Within DFT (LDA), the HfNiSi3(010) surface (Cmmm) (10.1 Å film) (remark: doubtful: it includes the strain energy of another functional's geometry) is found to have a surface energy of 2.10 J/m².
The (001) surface of TaPt2 (I4/mmm) (12.6 Å film) was studied in hybrid DFT (HSE06), where its calculated band gap equals 0.00 eV.
Ca2Mg3Y (P4/mmm) was studied in DFT-PBEsol, where its volume equals 28.9 Å³ per atom.
A film, in (100) orientation, of K2CdSiTe4 (about 13 Å thick (on the ordered crystal's own axes)) was studied in DFT (r2SCAN), where its ionization energy equals 5.55 eV.
The (10-11) surface of Pt4Cu (R-3m) (7.1 Å film) was studied in DFT-PBEsol, where its work function equals 5.62 eV.
Ce_Ti in ε-Ti2N (P42/mnm) (6.25% Ce) was studied in HSE12s, where its density of states within about 0.4 eV of the Fermi level equals 0.411 states/eV per atom.
Within hybrid DFT (HSE06), Cd_Cu in theta-Al2Cu (12.5% Cd) is found to have a density of states within about 0.4 eV of the Fermi level of 0.286 states/eV per atom.
Within hybrid DFT (HSE06), the SrZn2InGa(010) surface (Imm2) (8.7 Å film) is found to have a density of states within about 0.2 eV of the Fermi level of 0.377 states/eV per atom.
the CaAuZn3(110) surface (Cmcm) (20.5 Å film) was studied in DFT (r2SCAN), where its work function equals 3.75 eV.
The (110) surface of MgFeIr2 (Fm-3m) (8.5 Å film) was studied in DFT-PBEsol, where its mean distance to the nearest neighbour equals 2.559 Å, its distance between the film's outermost nuclei equals 7.331 Å and its shortest distance between two atoms equals 2.529 Å.
Al2S2Te (I41md) was studied in hybrid DFT (HSE06), where its electron effective mass equals 0.50 electron masses.
Within DFT (r2SCAN), the (100) surface of Pt8Al (I4/mmm) (12.4 Å film) is found to have a density of states within about 0.2 eV of the Fermi level of 1.043 states/eV per atom.